First-principles data

With transition-state theory on r2SCAN+rVV10, we obtain for the reaction Hf(NMe2)4 → HfC6H18N3* + C2H6N* (Hf(NMe2)4 = tetrakis(dimethylamido)hafnium) on O-precovered Mo(110) (θ = 0.5 ML, threefold hollows, 2×1 structure) (surface cell area 1.12 nm², p = 10 Pa) (remark: this method missed its lab check on sticking probabilities; no saddle was found; the adsorbed molecule has a nearly broken bond) a base-10 logarithm of the per-site forward rate in s⁻¹ at 250 °C, assuming no reverse reaction of 4.1. With transition-state theory on r2SCAN+rVV10, we obtain for the reaction MoO2Cl2 → MoO2Cl* + Cl* at a full inhibitor layer of pyridine (bound by pyridine → C5H4N* + ½ H2; 4.5 per nm²), less one molecule per cell, on clean (100)-oriented TiN surface (surface cell area 1.78 nm², p = 10 Pa) (remark: not checked against measurements; from a constrained structure, not a true saddle; the adsorbed precursor is ionized, so this holds only at about one per cell; with estimated vibrations) a base-10 logarithm of the per-site forward rate in s⁻¹ at 400 °C, assuming no reverse reaction of 4.2. With transition-state theory on rev-vdW-DF2//r2SCAN+rVV10, we obtain for the reaction BuPO3H2 → PC4H10O3* + H* (BuPO3H2 = butylphosphonic acid) on a-HfO<sub>2</sub> (6.7 OH/nm²) (surface cell area 1.19 nm², p = 10 Pa) (remark: this method missed its lab check on sticking probabilities; no saddle was found; one patch of a glass that a learned potential made) a base-10 logarithm of the per-site forward rate in s⁻¹ at 250 °C, assuming no reverse reaction of 4.3. With transition-state theory on optB88-vdW//r2SCAN+rVV10, we obtain for the reaction MoF6 → MoF5* + F* on Al<sub>2</sub>O<sub>3</sub> (amorphous, 7.2 surface F per nm²) (surface cell area 1.11 nm², p = 10 Pa) (remark: r2SCAN+rVV10 missed its lab check on sticking probabilities; a lower, reacted state exists; includes a rearrangement of the surface; one patch of a glass that a learned potential made; the slab has a lower form) a base-10 logarithm of the per-site forward rate in s⁻¹ at 250 °C, assuming no reverse reaction of 4.2. Calculations on the reaction HfCl4 → HfCl3* + Cl* at a full inhibitor layer of bis(dimethylamino)dimethylsilane (bound by SiMe2(NMe2)2 + H* → SiC4H12N* + C2H7N; 1.9 per nm²) on amorphous-like RuO<sub>2</sub> layer on Ru(0001) with 3.8 surface OH per nm² (modelling Ru's native oxide) (surface cell area 1.57 nm², p = 10 Pa) with transition-state theory on rev-vdW-DF2//r2SCAN+rVV10 (remark: not checked against measurements; its electronic state is in doubt; one patch of a glass that a learned potential made; with estimated vibrations) yield a base-10 logarithm of the per-site forward rate in s⁻¹ at 250 °C, assuming no reverse reaction of 4.1. With transition-state theory on optB88-vdW//r2SCAN+rVV10, we obtain for the reaction HfCl4 → HfCl3* + Cl* at a full inhibitor layer of methanethiol (bound by MeSH → CH3S* + ½ H2; 8.1 per nm²) on bare W(110) (1.48 nm² cell, gas at 10 Pa) (remark: not checked against measurements; other bonds change too; the inhibitors move aside, over an unknown barrier; with estimated vibrations) a base-10 logarithm of the per-site forward rate in s⁻¹ at 250 °C, assuming no reverse reaction of 4.1. With transition-state theory on HSE06-D3(BJ)//r2SCAN+rVV10, we obtain for the reaction MoCl5 → MoCl4* + Cl* at a full inhibitor layer of aniline (bound by aniline → C6H6N* + H*; 1.4 per nm²), less one molecule per cell, on dried amorphous SiO2, with strained, exposed Si and 1.4 free OH per nm² (1.45 nm² cell, gas at 10 Pa) (remark: not checked against measurements; one patch of a glass that a learned potential made; the slab has a lower form; with estimated vibrations) a base-10 logarithm of the per-site forward rate in s⁻¹ at 400 °C, assuming no reverse reaction of 4.1. Calculations on the reaction MoO2Cl2 → MoO2Cl* + Cl* at a full inhibitor layer of (dimethylamino)trimethylsilane (bound by SiMe3(NMe2) + H* → SiC3H9* + C2H7N; 3.4 per nm²), less one molecule per cell, on amorphous InGaZnO4 with 6.9 OH per nm² (1.16 nm² cell, gas at 10 Pa) with transition-state theory on HSE06-D3(BJ)//r2SCAN+rVV10 (remark: not checked against measurements; one patch of a glass that a learned potential made; the slab has a lower form; with estimated vibrations) yield a base-10 logarithm of the per-site forward rate in s⁻¹ at 400 °C, assuming no reverse reaction of 4.2. Calculations on the reaction aniline → C6H7N(H)* (in which the surface's O-H bond parts, with what it took from the surface in brackets) on a-MoO<sub>3</sub> surface (4.1 OH nm⁻²) representing the native oxide of molybdenum (surface cell area 1.46 nm², p = 10 Pa) with transition-state theory on HSE06-D3(BJ)//r2SCAN+rVV10 (remark: r2SCAN+rVV10 missed its lab check on sticking probabilities; an electron probably moves on adsorption; no saddle was found; one patch of a glass that a learned potential made; the adsorbed molecule is an ion) yield a base-10 logarithm of the per-site forward rate in s⁻¹ at 250 °C, assuming no reverse reaction of 4.4. Calculations on the reaction pyridine → C5H5N(H)* (in which the surface's O-H bond parts, with what it took from the surface in brackets) on a-TiO<sub>2</sub> (4.1 OH/nm²) (surface cell area 1.46 nm², p = 10 Pa) with transition-state theory on HSE06-D3(BJ)//r2SCAN+rVV10 (remark: r2SCAN+rVV10 missed its lab check on sticking probabilities; no saddle was found; one patch of a glass that a learned potential made) yield a base-10 logarithm of the per-site forward rate in s⁻¹ at 250 °C, assuming no reverse reaction of 4.4. Calculations on the reaction HfCl4 → HfCl3* + Cl* at a full inhibitor layer of bis(dimethylamino)dimethylsilane (bound by SiMe2(NMe2)2 → SiC4H12N* + C2H6N*; 1.3 per nm²), less one molecule per cell, on clean (001) surface of C54-type TiSi<sub>2</sub> (surface cell area 1.57 nm², p = 10 Pa) with transition-state theory on optB88-vdW//r2SCAN+rVV10 (remark: not checked against measurements; its electronic state is in doubt; no saddle was found; the products lie above the transition state; the slab has a lower form; with estimated vibrations) yield a base-10 logarithm of the per-site forward rate in s⁻¹ at 250 °C, assuming no reverse reaction of 4.1. With transition-state theory on optB88-vdW//r2SCAN+rVV10, we obtain for the reaction MoCl5 → MoCl4* + Cl* on bare Ta(110) slab (surface cell area 1.23 nm², p = 10 Pa) (remark: r2SCAN+rVV10 missed its lab check on sticking probabilities; a lower, reacted state exists; no saddle was found; the path is probably at a poor site) a base-10 logarithm of the per-site forward rate in s⁻¹ at 250 °C, assuming no reverse reaction of 4.1. Calculations on the reaction [C5H7O2]* + HfCl4 → Cl* + [C5H7O2]HfCl3* at a full inhibitor layer of acetylacetone (enol) (bound by Hacac → C5H7O2* + ½ H2; 2.7 per nm²), less one molecule per cell, on bare Co(0001) (1.47 nm² cell, gas at 10 Pa) with transition-state theory on optB88-vdW//r2SCAN+rVV10 (remark: not checked against measurements; a higher saddle may lie on the way; from a constrained structure, not a true saddle; with estimated vibrations) yield a base-10 logarithm of the per-site forward rate in s⁻¹ at 250 °C, assuming no reverse reaction of 4.1. Calculations on the reaction Mo(CO)6 → Mo(CO)5* + CO* on bare Cu(111) (0.88 nm² cell, gas at 10 Pa) with transition-state theory on r2SCAN+rVV10 (remark: this method missed its lab check on sticking probabilities; no saddle was found) yield a base-10 logarithm of the per-site forward rate in s⁻¹ at 250 °C, assuming no reverse reaction of 4.2. Calculations on the reaction MeSO3H → CH3SO3* + H* (MeSO3H = methanesulfonic acid) on amorphous Si3N4 with 4.3 NH2 and 4.3 NH per nm² (1.16 nm² cell, gas at 10 Pa) with transition-state theory on r2SCAN+rVV10 (remark: this method missed its lab check on sticking probabilities; its edge-sharing tetrahedra may be unusually reactive; no saddle was found; one patch of a glass that a learned potential made; the slab has a lower form) yield a base-10 logarithm of the per-site forward rate in s⁻¹ at 250 °C, assuming no reverse reaction of 4.4.